First-principles data

When yttrium gallium tin nitride (Y4GaSnN) (Cmcm, #63) is calculated with r2SCAN, the incompressibility is 78 GPa.
We ran r2SCAN on Sc3Fe7Al2 intermetallic (R-3m, #166) and found that its incompressibility is 112 GPa.
When barium copper silver antimonide (BaCuAgSb2) (P4/nmm, #129) is calculated with r²SCAN+rVV10, the incompressibility is 64 GPa.
We ran r2SCAN on BaSrPt8B2 (P6/mmm) and found that its incompressibility is 167 GPa.